Task: estimate the r2SCAN meta-GGA result for CdZn3S4 in P-4m2, #115 (at the lattice parameters of CdZn3Se4) (remark: without LO-TO splitting).
Answer: highest zone-center phonon 277 cm⁻¹

Q: What does SevenNet-l3i5 (machine-learned potential) give for BaSr2MgSi2O8 in P-3m1, #164 (remark: without LO-TO splitting)?
A: The highest zone-center phonon is 966 cm⁻¹.